Simulation summary

- CCCHCCC* fragmentation step giving CHCCC* + C2* on an Mo(321) slab: rev-vdW-DF2 (remark: not checked against measurements) reaction energy (each species adsorbed separately) -0.64 eV
- CH2CHCHCH2* + O* → CH2CHCHCH* + OH* step on the (10-15) surface of Ru: r2SCAN+rVV10//rev-vdW-DF2 (remark: not checked against measurements) reaction energy (each species adsorbed separately) 0.64 eV
- reaction SiN(C(CH3)(NCH(CH3)2))(CH(CH3)2)* → iPr-amd* + Si* on Cu(111), iPr-amd: N,N'-diisopropylacetamidinate: rev-vdW-DF2 (remark: not checked against measurements) reaction energy (each species adsorbed separately) 0.70 eV
- hydrogenated amorphous silicon carbonitride (SiCN:H) with 21% H (modelled as Si46N32C26H28), reaction Si-C + NH3 → Si-NH2 + H-C of one molecule with one Si-C bond, at one 1.88 Å bond picked as typical, with the attacked Si bonded to 2 N and 2 C, and the leaving C to 1 H and 3 Si at angles of 109°, 114° and 116° to the bond: rev-vdW-DF2 on r2SCAN+rVV10 geometries (remark: the same calculation in r2SCAN+rVV10 missed its lab check on reaction energies; the glass is a bond-switching model; this glass's gap and easiest reactions may be those of defects) reaction energy (from the free gas and the empty glass, negative if favourable) 0.28 eV
- cyclo[CCHCHCHCH]* isomerization to CHCHCHCCH* over Si-terminated IrSi(011) (indexed with b < a < c): RPBE//rev-vdW-DF2 (remark: not checked against measurements) reaction energy (each species adsorbed separately) 0.33 eV
- *CH3N(CH3)CH2CHN(C)CH3 → *CH3N(CH2)CH2CHN(C)CH3 + *H on the Al/Co-terminated CoAl(110) facet: optB88-vdW//rev-vdW-DF2 (remark: not checked against measurements) reaction energy (each species adsorbed separately) -0.25 eV
- decomposition SiH3CH3* → SiH2CH3* + H* over MnP-structured RhSi (011), Si termination, axes b < a < c: r2SCAN+rVV10//rev-vdW-DF2 (remark: not checked against measurements) reaction energy (each species adsorbed separately) -1.18 eV
- the reaction NH3* + O* → NH2* + OH* on Al-terminated RuAl(100): rev-vdW-DF2 (remark: not checked against measurements) reaction energy (each species adsorbed separately) -0.45 eV
- Al(Me-amd)Cl* → AlCl* + Me-amd* on the Al/Ni-terminated NiAl(110) surface, Me-amd: N,N'-dimethylacetamidinate: r2SCAN+rVV10//rev-vdW-DF2 (remark: this method puts whole depositions too far uphill) reaction energy (each species adsorbed separately) 0.55 eV
- reaction CpH* → (Cp)* + H* on N-terminated ε-TaN(10-11): optB88-vdW//rev-vdW-DF2 (remark: not checked against measurements) reaction energy (each species adsorbed separately) -0.62 eV
- hydroxylated monoclinic HfO2(001), with 7.6 bridging OH per nm², etch step HF(g) → F (on 1 Hf) + H (on 1 O) (HF splitting its H-F bond, starting over Hf and O), 1.06 nm² cell: ωB97M-V//r2SCAN+rVV10 (remark: not checked against measurements) reaction energy (from the separated reactants to the product) -1.65 eV
- a-Al2O3 slab with 7.2 surface OH per nm², reaction OH* + AcOH → OAc* + H2O (AcOH = acetic acid), slab cell with a surface area of 1.11 nm²: HSE06-D3(BJ)//r2SCAN+rVV10 (remark: not checked against measurements; one patch of a glass that a learned potential made; other bonds change too; the slab has a lower form) reaction energy (from the separated reactants to the separated products) -0.71 eV, desorption energy of the gaseous product 0.23 eV
- elementary step SiHBr2* + * → SiBr2* + H* on TaSi2(10-12) with Si termination: RPBE//rev-vdW-DF2 (remark: not checked against measurements) reaction energy (each species adsorbed separately) -0.08 eV
- reaction TiI* → Ti* + I* on Si-terminated C54-TiSi2(111) precovered with 8.8 Si per nm², lateral cell area: 1.36 nm²: optB88-vdW//rev-vdW-DF2 (remark: this method puts whole depositions too far uphill) reaction energy (each species adsorbed separately) 0.79 eV
- CHCHO* fragmentation step giving HCO* + CH* on an Ir(211) slab: RPBE//rev-vdW-DF2 (remark: not checked against measurements) reaction energy (each species adsorbed separately) -0.48 eV
- LaAlO3 (amorphous), reaction La-O + H2O → La-OH + H-O of one molecule with one La-O bond, at one 2.22 Å bond selected for low transition-state and product energies, attacked La coordinated by 6 O, leaving O by 3 La, La–O–La angles of 118° and 127° to the breaking bond: r2SCAN+rVV10 (remark: this method missed its lab check on reaction energies; a learned potential made the glass; other bonds change too; the search is unsure in glasses with a metal; the molecule falls apart with no barrier; the attacked bond doesn't fully break) reaction energy (from the free gas and the empty glass, negative if favourable) -1.80 eV
- elementary step acac* + O* → CH3C(O)CHC(CH2)O* + OH* on the (111) surface of rhodium, acac: acetylacetonate: rev-vdW-DF2 (remark: not checked against measurements) reaction energy (each species adsorbed separately) 0.00 eV
- NH2/NH-terminated amorphous Si3N4 (4.3 NH2/nm², 4.3 NH/nm²), reaction N-H* + MoO2Cl2 → N-MoO2Cl* + HCl at a full inhibitor layer of benzotriazole (bound by benzotriazole + NH2* → C6H4N3* + NH3; 3.4 per nm²), slab cell with a surface area of 1.16 nm²: HSE06-D3(BJ)//r2SCAN+rVV10 (remark: not checked against measurements; its edge-sharing tetrahedra may be unusually reactive; one patch of a glass that a learned potential made; other bonds change too; the by-product is still bonded; the slab has a lower form) reaction energy (from the separated reactants to an intermediate that still holds the by-product) -0.32 eV
- breakdown of Al(CH2CHCH2)Cl already adsorbed on Al/Ir-terminated IrAl(110) into AlCl* and CH2CHCH2*: r2SCAN+rVV10//rev-vdW-DF2 (remark: this method puts whole depositions too far uphill) reaction energy (each species adsorbed separately) -0.48 eV
- CH3C* dissociation into CH3* and C* on the Al-terminated γ-TiAl(110) surface: RPBE//rev-vdW-DF2 (remark: not checked against measurements) reaction energy (each species adsorbed separately) 0.26 eV
- the reaction C2* → 2 C* on Ru/Si-terminated CsCl-type RuSi(110): RPBE//rev-vdW-DF2 (remark: not checked against measurements) reaction energy (each species adsorbed separately) 0.55 eV
- InGaZnO4 (amorphous), reaction Zn-O + HF → Zn-F + H-O of one molecule with one Zn-O bond, at one 1.99 Å bond picked for a low product, with the attacked Zn bonded to 4 O, and the leaving O to 1 Ga, 1 Zn and 1 In at angles of 100° and 116° to the bond: r2SCAN on r2SCAN+rVV10 geometries (remark: the same calculation in r2SCAN+rVV10 missed its lab check on reaction energies; a learned potential made the glass; other bonds change too; the search is unsure in glasses with a metal; the molecule falls apart with no barrier; includes a lasting rearrangement of the glass) reaction energy (from the free gas and the empty glass, negative if favourable) -1.18 eV
- dried amorphous SiO2 with 1.4 × 10¹⁴ free OH/cm² and strained, exposed surface Si, reaction [C6H6N]* + Ru(tmm)(CO)3 → [C6H6N]Ru(tmm)(CO)2* + CO (Ru(tmm)(CO)3 = tricarbonyl(trimethylenemethane)ruthenium) at a full inhibitor layer of aniline (bound by aniline → C6H6N* + H*; 1.4 per nm²), less one molecule per cell,, slab cell with a surface area of 1.45 nm²: rev-vdW-DF2//r2SCAN+rVV10 (remark: not checked against measurements; one patch of a glass that a learned potential made; the slab has a lower form) reaction energy (from the separated reactants to the adsorbed products) 1.38 eV
- Nb(110) with 0.8 F per nm² on its terrace, etch step *NbF3 + *F → NbF4(g) (the Nb is an adatom, and takes F from the terrace), 1.23 nm² cell: r2SCAN+rVV10 (remark: not checked against measurements) reaction energy (to the adsorbed products, before desorption) 0.59 eV, reaction energy (to the adsorbed product in its lowest form found) 0.09 eV